Calculated properties

a single Bi adatom on monolayer 1T-ZrS2 by r2SCAN+rVV10 (remark: may depend on the cell and k-mesh) -> adatom–S bond length (shortest) at the lowest-barrier diffusion transition state 2.53 Å, saddle-point height over the outermost atom of the clean surface, lowest-energy hopping path 2.17 Å, QTAIM (Bader) charge at the saddle point of the lowest-barrier hop 0.57 e, magnitude of the Hirshfeld atomic spin population N↑ − N↓ of the adatom at the easiest hop's saddle point 1.43 μ_B